First-principles data

Task: estimate the r2SCAN+rVV10 result for Na3AcNp2Te6 (space group C2/m, no. 12).
Answer: abs(m_spin) on Np (SOC) 3.72 Bohr magnetons and total spin mag. moment incl. SO coupling 7.77 μB per formula unit

Task: estimate the r2SCAN meta-GGA result for Fe5IrPt4 (space group Pmmm, no. 47).
Answer: abs(m_spin) on Fe (SOC) 3.31 Bohr magnetons